First-principles data

crystal & space group & case & functional & remark & result \\
\hline
monoclinic ordered Hf$_{0.5}$Zr$_{0.5}$O$_{2}$ & Pc, monoclinic & (Ga$_{\mathrm{Hf}}$–Sc$_{\mathrm{Hf}}$) defect complex, ordered alloy & r2SCAN meta-GGA & - & metastable (1−/2−) CTL above the VBM 0.49 eV; metastable (2−/3−) CTL above the VBM 4.73 eV \\
A-type lanthana & - & (Ge$_{\mathrm{La}}$–Zr$_{\mathrm{La}}$) defect complex & HSE06 hybrid DFT & - & metastable (2+/1+) CTL above the VBM 3.96 eV; metastable (2+/1+) CTL below the CBM 1.35 eV; metastable (1−/2−) CTL above the VBM 4.23 eV; metastable (1−/2−) CTL below the CBM 1.08 eV \\
monoclinic HfO2 & P21/c & In on Hf's site next to interstitial F & HSE06 hybrid DFT & In_Hf–F_i(0) can rearrange into a lower defect; the host may rearrange around In_Hf–F_i(0); In_Hf–F_i can rearrange into a lower defect & metastable (0/1−) CTL above the VBM 1.93 eV; metastable (0/1−) CTL below the CBM 3.76 eV \\
rutile titanium dioxide & - & (Nb$_{\mathrm{Ti}}$–V$_{\mathrm{Ti}}$) defect complex & HSE06 hybrid DFT & sensitive to the host's soft mode; the host may rearrange around Nb_Ti–v_Ti(+1); the host may rearrange around Nb_Ti–v_Ti(0) & metastable (1+/0) CTL above the VBM 1.28 eV; metastable (1+/0) CTL below the CBM 2.10 eV \\